With PBE, we obtain for Li2CaMnF6 in R3 a ρ of 2.85 g/cm3, a signed distance to the hull of all other phases (positive above) of 40 meV per atom and a cohesive energy of 4.61 eV per atom. With r2SCAN, we obtain for Al2SiCN2 in P63mc a ρ of 3.25 g/cm3, a signed distance to the hull of all other phases (positive above) of 30 meV per atom and a cohesive energy of 6.00 eV per atom. Calculations on tetragonal Ti4MoBeTe2 in I4/mcm, no. 140 with r2SCAN yield a ρ of 6.83 g/cm3, a signed distance to the hull of all other phases (positive above) of 175 meV per atom, a cohesive energy of 4.42 eV per atom and a N(EF) of 0.70 per eV per atom. With LAK, we obtain for Li6AlP3 in Cm a ρ of 1.79 g/cm3 and a signed distance to the hull of all other phases (positive above) of 34 meV per atom. Experimentally, Li2SiS3 (equilibrium orthorhombic, Cmc21) has a density of 1.97 g/cm³ (calculated from lattice parameters). With PBEsol, we obtain for monoclinic Li2SiS3 in Cc, no. 9 a ρ of 2.00 g/cm3. Calculations on tetragonal Cu2CdI4 in I-42m, no. 121 with PBE yield a ρ of 5.12 g/cm3, a signed distance to the hull of all other phases (positive above) of 8 meV per atom and a cohesive energy of 2.21 eV per atom. Calculations on monoclinic RuSi4P4 in Cc, no. 9 with r2SCAN yield a ρ of 3.69 g/cm3, a signed distance to the hull of all other phases (positive above) of 49 meV per atom and a cohesive energy of 4.64 eV per atom. As measured, MnScO3 (P63cm) has a density of 4350 kg/m³. With r²SCAN+U+rVV10, we obtain for monoclinic MnScO3 in P2_1/c, no. 14 a ρ of 4.72 g/cm3. With r2SCAN, we obtain for tetragonal CsCa2Br5 in I4/mcm, no. 140 a ρ of 3.87 g/cm3, a signed distance to the hull of all other phases (positive above) of 51 meV per atom and a cohesive energy of 3.66 eV per atom. Calculations on triclinic Se2Br2·H2O in P-1, no. 2 with r²SCAN+D4 yield a ρ of 3.70 g/cm3. With r2SCAN, we obtain for AgMgScF6 in Imma a ρ of 3.35 g/cm3, a signed distance to the hull of all other phases (positive above) of 49 meV per atom and a cohesive energy of 4.93 eV per atom. With r2SCAN, we obtain for orthorhombic PbScO2F in Imma, no. 74 a ρ of 7.23 g/cm3, a signed distance to the hull of all other phases (positive above) of 56 meV per atom and a cohesive energy of 5.58 eV per atom. Calculations on tetragonal MnAlAs2 in I-42d, no. 122 with r2SCAN yield a ρ of 4.14 g/cm3, a signed distance to the hull of all other phases (positive above) of 188 meV per atom, a cohesive energy of 3.49 eV per atom and a N(EF) of 0.22 per eV per atom. With r2SCAN, we obtain for trigonal Mn3O(CN2)2 in P-3m1, no. 164 a ρ of 3.90 g/cm3, a signed distance to the hull of all other phases (positive above) of 31 meV per atom and a cohesive energy of 5.30 eV per atom. Calculations on AgTiO2F perovskite with r2SCAN yield a ρ of 5.98 g/cm3, a signed distance to the hull of all other phases (positive above) of 99 meV per atom and a cohesive energy of 5.20 eV per atom. Calculations on tetragonal ScCoRhGa4 in P4/mmm, no. 123 with r2SCAN yield a ρ of 7.65 g/cm3, a signed distance to the hull of all other phases (positive above) of 37 meV per atom, a cohesive energy of 4.20 eV per atom and a N(EF) of 0.41 per eV per atom.